DFT results

* B2NP [P-4m2], -1% uniaxial strain along [001]: HSE03 theoretical band-gap energy 1.11 eV
* ordered Pt3In0.5Al0.5 [P4/mmm]: DFT-r2SCAN lattice constant a 3.953 Å, unit-cell parameter c 7.911 Å, theoretical density 17.63 g/cc, average nearest-neighbor distance 2.745 Å
* InSbTeSSe [Pm]: PET-OMat-S+D3(BJ) (machine-learned potential) highest Gamma-point phonon wavenumber of the calculated cell 272.6 1/cm
* MgInBr2Cl [P4/mmm]: DFT (LDA) cell volume per atom 25.6 Å^3/atom
* K4H2ClBr [P2/m], +3% biaxial strain in the (001) plane: DFT-HSE06 first-shell K bond distance (max.) 3.246 Å, strain component in the direction normal to (001) -2.165 %
* YZn2GaAl [Imm2]: WC (remark: doubtful: it includes the strain energy of another functional's geometry) formation energy per atom -0.47 eV atom⁻¹
* La2CuSiAl6 [P4mm]: DFT-PBEsol (remark: doubtful) N(E) within ~0.2 eV of E_F 0.511 states/eV per atom
* RbO2Cl [Cmcm]: DFT-PBEsol low-frequency dielectric constant 6.6
* Sc3In3GaN7 [R3m], -1% biaxial strain in the (0001) plane: DFT-PBEsol cell volume per atom 11.3 Å^3/atom
* LaZrCo2Si2 [P-3m1]: DFT-r2SCAN cell volume per atom 17.7 Å^3/atom
* Mo2CSi [Imm2]: DFT-HSE06 formation energy per atom 0.09 eV atom⁻¹
* K5H4Cl [Immm], on the lattice of Rb5H4Cl: DFT-HSE06 theoretical smallest valence-to-conduction band gap at the same k-point 4.486 eV
* InPS3Se [P1]: N12 polycrystalline transverse sound velocity 1.824 km/s, elastic Debye temperature θ_D 203.2 K
* CuAl5 [P-3m1]: DFT-HSE06 (remark: without LO-TO splitting) top zone-centre optical mode 324 1/cm
* LiNbO3-type ZnSnO3 [R3c]: EV93 theoretical smallest valence-to-conduction band gap at the same k-point 1.726 eV; vs measured: band gap 3.4 eV
* TaVN2 [Pmm2]: LDA+SOC theoretical band-gap energy 0.00 eV
* Nb3W2V [P4/mmm]: DFT (LDA) cell volume per atom 15.7 Å^3/atom
* Nb3Ge [Pm-3m]: RPA@r2SCAN formation energy per atom -0.25 eV atom⁻¹
* YRhPt [Imma]: DFT-r2SCAN cell volume per atom 18.1 Å^3/atom
* Ga2Al2As3Sb [C2]: rev-vdW-DF2 average electron effective mass 0.05 m₀
* SrPbAlNbO6 [F-43m]: GW (G0W0 from PBEsol) theoretical band-gap energy 4.32 eV
* VRu2Mg [Fm-3m], at 10 GPa: HISS+SOC (remark: without LO-TO splitting) top zone-centre optical mode 400 1/cm
* PtNiAl2 [Fm-3m]: DFT-PBEsol N(E) within ~0.2 eV of E_F 0.389 states/eV per atom, mean Fermi speed 7.933 10⁵ m/s, Voigt–Reuss–Hill shear modulus 47.93 GPa, isotropic Young's modulus in the Voigt–Reuss–Hill (VRH) scheme 132.5 GPa, elastic tensor component C11 206.2 GPa, elastic tensor component C12 178.1 GPa
* BaMgNF [P4/nmm]: GLLB-SC (remark: doubtful) hole effective mass (harmonic mean over directions) 2.191 m₀